{"compound": "Co₂RuSi₆", "space_group": "#71", "method": "DFT-PBE", "remark": "doubtful: it includes the strain energy of another functional's geometry", "formation energy [eV per atom]": -0.37}
{"compound": "O₃Y₂", "space_group": "#167", "observed": "O3Y2 (Ia-3): formation enthalpy -1908.5 kJ/mol", "method": "SevenNet-0 (machine-learned potential)", "formation energy [eV per atom]": -3.54}
{"compound": "Mo₂Se₈SnTa", "space_group": "#187", "method": "PBE+D3(BJ)", "formation energy [eV per atom]": -0.50}
{"compound": "As₅Nb₆P", "space_group": "#5", "method": "DFT-PBEsol", "formation energy [eV per atom]": -0.81}
{"compound": "B₂BaIr₂", "space_group": "#139", "method": "PET-OMat-S (machine-learned potential)", "formation energy [eV per atom]": -0.49}
{"compound": "GeO₄Ti", "space_group": "#187", "method": "DFT-PBEsol", "formation energy [eV per atom]": -2.28}
{"compound": "Bi2Te3-type In₂Te₃", "observed": "In2Te3 (F-43m): formation enthalpy -45.8 kcal/mol (298 K)", "method": "r2SCAN+rVV10", "remark": "doubtful: it includes the strain energy of another functional's geometry", "formation energy [eV per atom]": -0.37}
{"compound": "As₂Ge₂STe₄", "space_group": "#8", "method": "PET-OMAD-S (machine-learned potential)", "formation energy [eV per atom]": -0.04}
{"compound": "AsTi", "space_group": "#216", "observed": "AsTi (P63/mmc): formation enthalpy -35.8 kcal/mol (298 K)", "method": "SCAN", "remark": "doubtful: it includes the strain energy of another functional's geometry", "formation energy [eV per atom]": -0.38}
{"compound": "O₃PbTe", "space_group": "#11", "method": "DFT-PBEsol", "formation energy [eV per atom]": -1.15}
{"compound": "FPW", "space_group": "#187", "method": "PBE+D3(BJ)", "formation energy [eV per atom]": -0.36}
{"compound": "WNbO4", "space_group": "Cmmm", "method": "LAK", "remark": "doubtful: it includes the strain energy of another functional's geometry", "formation energy [eV per atom]": -2.33}
{"compound": "YTaIBr7", "space_group": "P1", "method": "DFT (LDA)", "remark": "doubtful: it includes the strain energy of another functional's geometry", "formation energy [eV per atom]": -1.51}
{"compound": "CdCoF₄", "space_group": "#65", "method": "DFT-PBEsol", "formation energy [eV per atom]": -1.87}
{"compound": "C₂MoSiTi₂", "space_group": "#187", "method": "AM05", "formation energy [eV per atom]": -0.71}
{"compound": "BiTe₄V", "space_group": "#10", "method": "DFT (LDA)", "remark": "doubtful: it includes the strain energy of another functional's geometry", "formation energy [eV per atom]": -0.14}